DFT results

HfZrSSe3 [C2/m] was studied in r²SCAN+D3(BJ), where its hole mass (harmonic mean over directions) equals 0.282 m_e.
Ga3AsP2O12 [C2, #5] was studied in DFT-r2SCAN (remark: doubtful), where its hole mass (harmonic mean over directions) equals 3.528 m_e.
Within DFT-PBEsol, yttrium orthoaluminate (YAlO3) [Imma, #74] is found to have a hole mass (harmonic mean over directions) of 0.953 m_e.
A freestanding sheet of 1T-hafnium disulfide (3-layer slab) was studied in PBE+D3(BJ), where its hole mass (harmonic mean over directions) equals 0.264 m_e.
Within DFT-PBEsol, PbCdSSe [R3m, #160] is found to have a hole mass (harmonic mean over directions) of 0.484 m_e.
Ag2ReTcO8 [I-4, #82] was studied in DFT-PBEsol (remark: doubtful), where its hole mass (harmonic mean over directions) equals 3.324 m_e.
ordered Mg0.5Zn0.5SnO3 [R3, #146] was studied in DFT-PBEsol, where its hole mass (harmonic mean over directions) equals 2.014 m_e.
KCuNb2O6 [R32, #155] was studied in DFT-r2SCAN (remark: doubtful), where its hole mass (harmonic mean over directions) equals 3.861 m_e.
Within DFT-PBEsol, SnGe2O6 [C2, #5] (remark: doubtful) is found to have a hole mass (harmonic mean over directions) of 5.197 m_e.
ordered Cd0.8Hg0.2Te0.4Se0.6 [Cm, #8] was studied in DFT-r2SCAN, where its hole mass (harmonic mean over directions) equals 0.160 m_e and its energy of mixing from Cd4HgTe5 and Cd4HgSe5 in the Imm2 structure equals 13.81 meV/atom.
MgZn4CdO6 [P3m1, #156] was studied in DFT-PBE, where its hole mass (harmonic mean over directions) equals 0.515 m_e and its energy of mixing from MgZn5O6 and MgCd5O6 in the P3m1 structure equals 18.23 meV/atom.
BaAg2HfO4 [C2/m, #12] was studied in DFT-PBEsol (remark: doubtful), where its hole mass (harmonic mean over directions) equals 1.330 m_e.